r2SCAN meta-GGA predicts that In5Nb2 (space group P4/mbm, No. 127) has a bulk modulus of 100 GPa.
r2SCAN meta-GGA gives TlPtZrLi (space group F-43m, No. 216) a nearest neighbours (Li–Tl) of 2.84 Å, a nearest neighbours (Li–Zr) of 2.84 Å and a nearest neighbours (Zr–Pt) of 2.84 Å.